Simulation summary

crystal & space group & case & theory & remark & result \\
\hline
low quartz (silicon dioxide) & - & nearest-neighbor $\mathrm{C_{O}}$–$\mathrm{Li_{i}}$ pair, N↑ − N↓ equivalent to 2 μB at q = +1 and 1 μB at q = 0, higher-lying local minimum at q = 0 & HISS & the pair isn't bound at some charges; such barriers missed their lab check, and real ones can be far lower & Marcus capture barrier (electron capture at charge +1) 2.03 eV; classical capture barrier from the configuration-coordinate curves (hole capture at charge 0) 1.85 eV; Marcus capture barrier (hole capture at charge 0) 1.46 eV \\
the aqueous cleavage of the Zn-O bond of Zn(OH)(H2O)2-OZn(OH)(H2O)2 (a cluster model of an oxide of In, Ga, Zn or Sn, such as IGZO or ITO) by HF2⁻ with NH4⁺ & - & 3 further explicit waters, etchant at 1 mol/L, its parts already together, an alternative to the lowest path found, a path on which the metal first binds the new group & PBE0-D3(BJ)/SMD//B3LYP-D4 & this method missed its lab check; the metal has fewer neighbors than in many solids, so may react far more easily than its film; the metal may hold too few waters; ωB97M-V's barriers on metals are below measured ones; forms with a further bridge, which can be much lower, were left out & Gibbs energy barrier at 25 °C (largest rise from the reactants or any minimum reached first) 71.3 kJ/mol \\
polar orthorhombic hafnia & #29 & nearest-neighbor $\mathrm{N_{O}}$–$\mathrm{N_{O}}$ pair, charge -1, spin 1/2, on the O site with 3 Hf at a mean 2.10 Å and the O site with 4 Hf at a mean 2.18 Å, about C1 symmetry, nucleus: Hf with 2 N at 2.10 to 2.15 Å and 5 O at 2.12 to 2.21 Å, 2.1 Å from the atom with the most spin & PBEsol on HSE06 geometries & this charge is never the stable one; the electron may be partly the host's own & net spin on the atom (in its Voronoi cell) -0.009 electrons \\
Si(100)-(2×1):H (one H per dimer atom) & - & reaction Si-H* + GaMe3 → Si-Me* + GaHMe2 (ligand's swap with surface hydrogen), simulation cell of area 1.18 nm² & RPBE//r2SCAN+rVV10 & not checked against measurements & activation barrier (from the adsorbed state) 1.44 eV; transition-state energy (relative to the separated reactants) 1.70 eV; reverse barrier (from the adsorbed products) 1.12 eV; overall barrier (largest rise from any state to a later one, desorption included) 1.70 eV \\